Computed values

Formula  Symmetry  Method  Result
Pd5InSe  P4/mmm  DFT (r2SCAN)  mean Bader basin volume (Pd) 16.9 Å³; mean Bader basin volume (In) 14.7 Å³; mean Bader basin volume (Se) 16.6 Å³
BaCo2Sn4O11  C2/c  r²SCAN+U  mean Bader basin volume (Ba) 23.1 Å³; mean Bader basin volume (Co) 10.2 Å³; mean Bader basin volume (Sn) 10.0 Å³; mean Bader basin volume (O) 13.1 Å³
Ti5In2C3  R-3m  DFT (r2SCAN)  mean Bader basin volume (Ti) 9.7 Å³; mean Bader basin volume (In) 25.8 Å³; mean Bader basin volume (C) 13.4 Å³
ScRhIn2  Cmcm  DFT (r2SCAN)  mean Bader basin volume (Sc) 12.4 Å³; mean Bader basin volume (Rh) 23.0 Å³; mean Bader basin volume (In) 22.7 Å³